Within DFT-HSE06, YPd4Cu2Si (#166) (-1.5% biaxial strain in the (0001) plane) is found to have a D(E) averaged from about 0.2 eV below to about 0.2 eV above EF of 0.359 states/eV per atom, a strain energy Es of 4.649 meV/atom and a direction-averaged in-plane stress σip (positive for tension) of -3.402 GPa.